Computed values

| Formula | System | Functional | Remark | Result |
|---|---|---|---|---|
| pristine (0001) facet of Ru | ordered monolayer of the alkyne C8H6 (R-C≡CH → RCC* + ½ H2, R = phenyl), 4.54 molecules per square nanometre, with 2 in the computational cell | BEEF-vdW on rev-vdW-DF2 geometries | this kind of calculation missed its lab check; such changes were mostly too negative | change in work function on coating -1.11 eV |
| F-atom loss on electron ionization of gaseous NbOF (products: NbO⁺ + F + 2 e⁻) | - | r2SCAN-D4//ωB97X-D3(BJ) | not checked against measurements | thermochemical threshold energy at 0 K 13.32 eV |
| tetragonal Hf0.5Zr0.5O2:Ce (P42/nmc, Ce at 12.5% of cations) | zero pressure, one Hf14Zr14Ce4O64 SQS | DFT-r2SCAN | the tetragonal cell has distorted in this method | shortest edge of the pseudocubic cell 5.135 Å; middle edge of the pseudocubic cell 5.138 Å; longest edge of the pseudocubic cell 5.248 Å |
| gaseous GaClBr⁺ | singlet, cation of: bromochlorogallium | ωB97X-D3(BJ) | - | Hirshfeld charge on the Ga atom 0.82 e; Hirshfeld charge on the Cl atom 0.04 e; Hirshfeld charge on the Br atom 0.14 e |
| monoclinic P21/c Hf0.75Zr0.25O2 with uncompensated V_O on 1.56% of the O sites | zero pressure, one Hf24Zr8O63 SQS | r2SCAN+rVV10 | not checked against measurements | energy relative to the polar Pca21 phase -34.9 meV per formula unit |
| a-SiO2 (4.1 OH/nm²) | reaction O-H* + CoCp2 → O-Co(C5H5)* + CpH (CoCp2 = bis(cyclopentadienyl)cobalt) at a full inhibitor layer of acetic acid (bound by AcOH + OH* → C2H3O2* + H2O; 3.4 per nm²), 1.45 nm² surface unit cell | r2SCAN+rVV10 | not checked against measurements; one patch of a glass that a learned potential made; the slab has a lower form | reaction energy (from the separated reactants to the adsorbed products) 0.62 eV; reaction energy (from the separated reactants to the separated products) 0.97 eV |
| (307)[010] symmetric tilt grain boundary in C11b WSi2 | - | LAK + Landauer transport | the same calculation in r2SCAN missed its lab check on pure metals' clean boundaries; sensitive to the cell, as the crystal has few channels | specific resistance 8.14 fΩ m²; mean electron reflection probability 54.8 %; Landauer conductance per area 0.06724 ×10¹⁵ S/m² |
| CH2CHCH adsorbed on Si-terminated CoSi2(111) | - | rev-vdW-DF2 | - | shortest bond from adsorbate C to surface Si 1.86 Å; shortest bond from adsorbate C to surface Co 2.10 Å; C-H bond length within the adsorbate 1.10 Å; longest C-C bond length within the adsorbate 1.49 Å |
| wurtzite AlN | H in an interstitial position adjacent to an Al vacancy (H_i–V_Al), charge -1, spin 1/2, about Cs symmetry, nucleus: N with 4 Al at 1.89 to 1.93 Å, 2.87 Å from the atom with the most spin, mean of 2 alike | PBEsol on HSE06 geometries | - | isotropic ¹⁴N hyperfine coupling a 2.81 MHz; axial ¹⁴N hyperfine coupling b (A∥ = a + 2b) 2.04 MHz; quadrupole coupling eQVzz/h of ¹⁴N 0.12 MHz; net spin on the atom (in its Voronoi cell) 0.038 electrons |
| AsH3(ads) on a-HfO2, OH site density 6.7 /nm² | not dissociated, surface concentration 0.84E14 cm-2 | r2SCAN+rVV10 | one small patch, and a learned potential made the glass | shortest bond from adsorbate As to surface Hf 3.15 Å; largest change in As-H bond length on adsorption -0.007 Å |
| gas-phase dissociation GaMe2(CF3) → GaMe2 + CF3 | - | PBE0-D3(BJ)//ωB97X-D3(BJ) | not checked against measurements | bond dissociation energy at 0 K 3.11 eV |
| NH* → H* + N* on Si-terminated TaSi2(10-12) | - | rev-vdW-DF2 | this method missed its lab check; the surface itself rearranges | activation barrier from the adsorbed reactant 1.46 eV |
| amorphous InGaZnO4 | O atom (bonded to 3 Ga; 3.32 Å from the defect) at an O vacancy (charge 0; the missing O was bonded to 1 In, 1 Ga and 2 Zn; nearest metals In at 1.7 Å, Zn at 1.9 Å, Zn at 2.1 Å, Ga at 2.6 Å and In at 3.3 Å) | DFT-r2SCAN | such values missed their lab check; a learned potential made the glass | quadrupole coupling C_Q of ¹⁷O 4.98 MHz; field-gradient asymmetry η 0.73 |
| clean (110) surface of molybdenum | Mo(CO)6 adsorbed on a full inhibitor layer of butanoic acid (bound by nPrCOOH → C4H7O* + O* + ½ H2; 3.9 per nm²), 1.54 nm² surface unit cell | optB88-vdW//r2SCAN+rVV10 | not checked against measurements | molecular adsorption energy (negative if bound) -0.62 eV |
| Cl-terminated Ge(001)-(2×1) except at the reaction site | reaction Si2H6(g) → SiH3* + SiH3* (dissociative adsorption) at the two atoms of one dimer (bare Ge and bare Ge), surface cell area 2.56 nm² | rev-vdW-DF2//r2SCAN+rVV10 | not checked against measurements | adsorption energy before reaction (negative if bound) -0.86 eV; reaction energy (from the separated reactants to the product) -1.82 eV |
| the gas-phase dissociative electron attachment e⁻ + Ga(OMe)3 → Ga(OMe)2⁻ + OCH3 | - | CCSD(T)//ωB97X-D3(BJ) | not checked against measurements | thermochemical threshold energy at 0 K 1.65 eV |
| As DB (AsGaIn back-bonded) near Al2O3/In0.5Ga0.5As(001) with As termination | 1.3 Å into the In0.5Ga0.5As from interface 1, the upper As-terminated (001) face of In0.5Ga0.5As against Al2O3, total charge 0, reaction: As-H + H2O → As-OH + H2 | DFT-r2SCAN | one path at one site in one model; an end point may not be fully relaxed; the path dips below its end; not checked against measurements | energy of the final state relative to the neutral passivated site alone and H2O in the gas 0.04 eV |
| a-SiCN:H with 39 at.% H (modeled as Si36N22C28H54) | one NO molecule | r2SCAN on r2SCAN+rVV10 geometries | not checked against measurements; the glass is a bond-switching model; the search can miss sites where the gas takes an electron or reacts; in some cells the barrier is only a lower bound for its path, or the top is approximate, as no saddle converged | barrier to permeation (highest point of the easiest path through the glass, relative to the free gas, median over 5 cells) 0.40 eV; barrier to diffusion (highest point of the easiest path through the glass, relative to the lowest site, median over 5 cells) 0.47 eV |
| F-atom loss on electron ionization of gaseous SiF2(NCO) (products: SiF(NCO)⁺ + F + 2 e⁻) | - | B2GP-PLYP-D3(BJ)//ωB97X-D3(BJ) | not checked against measurements | thermochemical threshold energy at 0 K 14.36 eV |
| an extra Zr atom in amorphous Ru50Ta50 | relaxed from the largest voids, mean over sites | DFT-r2SCAN | this method missed its lab check; a learned potential made the glass; some hops end in hardly any well; single hops understate the barrier to diffusion | barrier of the easiest single hop 1.74 eV |
| pristine MgO (100) facet | surface O atom (bonded to 4 Mg, and to W of the adsorbate; 0.5 Å above the adsorbate-free surface's top heavy atom) beside intact adsorbed WF6, 0.71 nm⁻² coverage | HSE06 ΔSCF on r2SCAN+rVV10 geometries | its lab check passed, but had no case like this; a bond of the surface opens; less sure, as electrons probably drifted into a level that the hole pulls down | core-level O 1s binding energy (from the vacuum level of the adsorbate-free surface, calibrated to one measured line) 535.58 eV; core-level O 1s binding-energy shift (relative to the substrate's own line) 1.88 eV |
| c-In2O3 | In vacancy adjacent to In-site Mg (V_In–Mg_In), charge 0, spin 1, on the In site with 6 O at a mean 2.18 Å and the In site with 6 O at a mean 2.19 Å, about C1 symmetry, nucleus: In with 5 O at 2.09 to 2.16 Å, 3.71 Å from the atom with the most spin | r2SCAN on HSE06 geometries | the isotropic part lacks core polarization | isotropic ¹¹⁵In hyperfine coupling a -9.97 MHz; axial ¹¹⁵In hyperfine coupling b (A∥ = a + 2b) 0.72 MHz |
| wurtzite Al0.75Sc0.25N with O on 6.25% of the anion sites and compensating vacancies on 2.08% of the cation sites | stress-free, one quasi-random Al35Sc12N45O3 cell, lowest unconstrained path found for polarization reversal in 48 formula units | r2SCAN+rVV10 | - | volume per cation site (at the transition state) 22.70 Å³; c/a ratio (at the transition state) 1.543; theoretical band gap (at the transition state) 3.52 eV |
| Yb-doped wurtzite GaN with Yb on 33.3% of cation sites | zero stress, single Ga32Yb16N48 SQS, monodomain state | DFT-r2SCAN | not checked against measurements | elastic constant C11 252 GPa; elastic constant C12 129 GPa; elastic constant C13 118 GPa; elastic constant C33 219 GPa; elastic constant C44 69 GPa |